| Crystal | Space group | Method | Result |
|---|---|---|---|
| In2AlP3 | Cm | DFT (PBEsol) | ΔHf -0.3 eV atom⁻¹ |
| Ca2Pt7GaSi3 | I-4m2 | r2SCAN meta-GGA | lattice parameter a 4.017 angstrom; cell length c 27.64 angstrom |
| EuGa2Al2 | I4/mmm | PBEsol+SOC | electronic density of states near the Fermi level (within about 0.4 eV) 0.889 states/eV per atom; maximum local spin moment 6.493 μ_B; highest atom-resolved orbital moment mL in absolute value 0.276 μ_B |
| Al2B2N3As | Cm | HSE06 hybrid DFT | theoretical E_gap 0.0 eV |